Simulation summary

Compound	Space group	Theory	B0 [GPa]
ordered BaGe0.5Si0.5	Amm2	r2SCAN+rVV10	36
AlNd3Br3	Pm-3m	r2SCAN+rVV10	50
Ti5Fe2Ru8Sn2Si3	C2/m	r2SCAN+rVV10	248
Ir4YCsSi4	P4/mmm	r2SCAN	78
SrBiO3	C2/m	r2SCAN	122
Ba5BeB2N6	P4/mmm	r2SCAN+rVV10	71
RuPdF6	R-3	r2SCAN	37
CsGdO2	P63/mmc	r2SCAN+rVV10	86
FeCoPd	P4mm	r2SCAN	186
Pd20La3Ge6	Fm-3m	PBEsol	155
Sc3SbTe3	I4132	r2SCAN+rVV10	49
Ti4Bi4BaO15	Cc	r2SCAN	93